According to PET-MAD-S 1.6 (machine-learned potential), a sheet of GeBi2Se2Te2 (remark: doubtful: it includes the strain energy of another functional's geometry) has an E_f of -0.2 eV per atom. According to PBE, BInN2 [P3m1] has a direction-averaged hole mass m_h (harmonic mean) of 0.404 m_e. According to PBE, TaRu2 [Fd-3m] has an E_f of -0.1 eV per atom. According to PBEsol+D3(BJ), anatase (titanium dioxide) (+2% biaxial (001) strain at constant perpendicular cell length) has an energy relative to the unstrained structure of 13.92 meV/atom and an average in-plane stress (σ_xx + σ_yy)/2 (tensile > 0) of 9.494 GPa. At the HSEsol level, AuMgN [F-43m] shows a computed bandgap energy of 0.0 eV. According to PBE, CuOSrTe [Cmcm] (remark: doubtful: it relaxed to a cell whose proportions differ from the given one's by over 8%) has an average volume per atom of 25 Å^3/atom. At the PBE level, Cu5In4Ni3 [P6_3/mmc] shows a total magnetic moment per atom of 0.0 μB per atom. At the PBE level, Ba4GaO8Ta [C2/m] (uniaxial strain ε = +2.4% along [100]) shows a longest center-to-vertex distance in the Ba coordination polyhedron of 3.013 angstrom and a mean transverse normal strain of -0.690 %.